DFT results

HSE06 gives Zn4GeSe5 (space group I4, #79) a calculated smallest direct gap of 1.815 eV.

HSE06 predicts that SnSiC (space group P-3m1, #164) (-3% uniaxial strain along [1-100]) (remark: doubtful) has a calculated smallest direct gap of 0.429 eV.

r2SCAN predicts that GeSi3 (space group P-4m2) (at 0.5 GPa) has a calculated smallest direct gap of 0.840 eV.

HSE06 predicts that germanium carbide (space group P-6m2, #187) has a calculated smallest direct gap of 2.371 eV.

evGW@r²SCAN gives AlGa2PSb2 (space group Imm2, #44) a calculated smallest direct gap of 1.168 eV.

RS-DDH gives AlSbSiSe (space group P3m1) a calculated smallest direct gap of 1.617 eV.

r2SCAN gives trigonal silver fulminate (AgNCO) (at 4 GPa) a calculated smallest direct gap of 3.367 eV.

HSE06 predicts that Cd3STe2 (space group Imm2) (-3% biaxial strain in the (001) plane) has a calculated smallest direct gap of 1.292 eV, an energy relative to the unstrained cell of 8.448 meV/atom and a mean in-plane stress, positive in tension of -1.456 GPa.

GLLB-SC predicts that ordered Mg0.5Cd0.5S (space group R3m, #160) (+0.75% biaxial strain in the (0001) plane) has a calculated smallest direct gap of 3.562 eV.

PBEsol gives SrLiNaSiO4 (space group I-4, #82) (-3% biaxial strain in the (001) plane) a calculated smallest direct gap of 4.997 eV.

HISS predicts that Y4Te3S4 (space group C2/m, #12) (+3.6% shear strain between [100] and [010]) has a calculated smallest direct gap of 2.413 eV.

r²SCAN+D4 gives copper(I) tetracyanoborate (space group P-43m, #215) (-4.5% uniaxial strain along [001]) a calculated smallest direct gap of 3.552 eV.

HSE06+D3(BJ) predicts that bismuth diselenide (space group P-1, #2) has a calculated smallest direct gap of 1.070 eV.

DD-RSH-CAM predicts that rubidium lead cadmium selenide (Rb2PbCd2Se4) (space group C2/m, #12) (+3% uniaxial strain along [010], other dimensions held) has a calculated smallest direct gap of 3.052 eV.

HSE06 gives In2Al2NP3 (space group Pmm2) (+1.5% uniaxial strain along [010]) a calculated smallest direct gap of 0.889 eV, an energy relative to the unstrained cell of 1.877 meV/atom and a uniaxial stress, positive in tension of 2.005 GPa.

PBE0+SOC predicts that indium gallium aluminum phosphide (In2GaAlP4) (space group R3m, #160) (on the lattice of In2GaAlAs4) has a calculated smallest direct gap of 1.807 eV.

r2SCAN gives AlGaInBN4 (space group I-4, #82) a calculated smallest direct gap of 2.332 eV.

HSE06 gives francium thallium niobium sulfide (FrTl2NbS4) (space group I-42m, #121) (+1.6% uniaxial strain along [110], other dimensions held) a calculated smallest direct gap of 3.396 eV.

PBEsol predicts that Rb2PdF6 (space group P-3m1) (at 5 GPa) has a calculated smallest direct gap of 2.224 eV.

Experimentally, unstrained GaSe (phase not stated) has a smallest direct gap of 2.02 eV (single crystal, 298 K). TASK predicts that γ′-gallium monoselenide (-4.5% biaxial strain in the (0001) plane, other dimensions held) has a calculated smallest direct gap of 3.319 eV.

HSE06 gives AlIn5P4As2 (space group P3m1, #156) (+1.6% biaxial strain in the (0001) plane) a calculated smallest direct gap of 1.192 eV, an energy relative to the unstrained cell of 5.886 meV/atom and a mean in-plane stress, positive in tension of 2.246 GPa.

HSE06 predicts that Ge3S5Se (space group Cm, #8) (+3% biaxial strain in the (001) plane) has a calculated smallest direct gap of 1.020 eV.

HSE06 predicts that AlB2N3 (space group I-4m2, #119) (at 4.5 GPa) has a calculated smallest direct gap of 5.019 eV.

Experiment gives SiC (3C, F-43m) at ambient pressure a smallest direct gap of 6.0 eV (298 K). HSE06 gives 15R-carborundum (at 10 GPa) a calculated smallest direct gap of 4.294 eV.